Computed values

crystal; symmetry; case; method; remark; conduction-band effective mass [mₑ]
C6H3Cl3; C2/c; -; rVV10; doubtful; 1.13
GaAsO4; P21/c; on the lattice of ScAsO4; rSCAN; -; 0.18